Q: What does r2SCAN+rVV10 give for the reaction Nb-O + HCl → Nb-Cl + H-O of one molecule with one Nb-O bond in amorphous Nb2O5 (at one 2.09 Å bond picked for a low transition state, with the attacked Nb bonded to 5 O, and the leaving O to 2 Nb at an angle of 127° to the bond, before the molecule comes) (remark: a learned potential made the glass)?
A: The Bader charge of the attacked Nb is 2.84 e and the Bader charge of the leaving O is -1.09 e.